ZrLiC4 in P-1 / DFT-PBEsol / theoretical bandgap energy 0.00 eV
Nb2O5 in Pmmn, -2% [001] uniaxial strain / DFT-PBEsol / theoretical bandgap energy 1.98 eV; vs lab value: unstrained Nb2O5 (phase not stated): band gap 3.4 eV (approximate)
anhydrite (CaSO4) in Cmcm, +1% biaxial strain in the (100) plane, other dimensions held / HSE06@PBE / theoretical bandgap energy 7.99 eV
GaIn3O6 in R32 / r2SCAN+D3(BJ)-ATM / volume 11.9 Å^3/atom
Na2La2Ti3O10 in I4/mmm / B3LYP / theoretical minimum direct band gap 4.101 eV; vs lab value: band gap 3.5 eV (powder)
HgCdSeTe in R3m, under biaxial strain of +2% in the (0001) plane / DFT-PBE (remark: without LO-TO splitting) / highest Γ-point phonon frequency 146 1/cm
Ag3Ca3P2As in P-6 / PET-OMat-S (machine-learned potential) / elastic stiffness coefficient c44 39.66 GPa / Poisson's ratio (Hill) 0.250 / longitudinal sound velocity v_l (polycrystalline) 4.711 km s⁻¹ / transverse elastic wave velocity in the polycrystal 2.719 km s⁻¹ / Θ_D (elastic) 327.1 K
corundum-type In2O3 in R-3c, +3% biaxial strain in the (0001) plane / DFT-PBEsol / out-of-plane strain normal to (0001) -3.079 %
In2CdSe4 in Aem2 / WC (remark: doubtful: it includes the strain energy of another functional's geometry) / E − E(I-42m ordering) 10.73 meV atom⁻¹
Bi5SbSe9, sheet / PET-OMAD-S (machine-learned potential) / enthalpy of formation -0.35 eV atom⁻¹
Mo2K3O7I in P6_3/mmc / AM05 / theoretical minimum direct band gap 2.669 eV
GaIn3Se4, atomically thin sheet, biaxially strained in plane by +2% / HSE06@PBE / theoretical minimum direct band gap 2.135 eV